Compound  Space group  Functional  CIE 1976 lightness  CIE 1976 a* coordinate  b* value  Chroma (C*_ab)
La4GeP2S  P2/m  r2SCAN+rVV10  61  3  -2  4
Mg4Rh3Cu  I4/mmm  DFT (r2SCAN)  83  0.00  8  8
Sc4RuAl3  P4/mmm  DFT (r2SCAN)  80  1  4  4
Hf2Pd9Sb  P4/mmm  DFT (r2SCAN)  81  -1  -2  2
TiMo2Se4S2  P3m1  r2SCAN+rVV10  69  -4  -2  5
Hf3Pd2Zn4  C2/m  DFT (r2SCAN)  81  -2  3  4
TiNbC2  P4/mmm  DFT (r2SCAN)  66  1  -8  8
Ca4Zr3TaN8  R-3m  DFT (r2SCAN)  55  -3  -13  13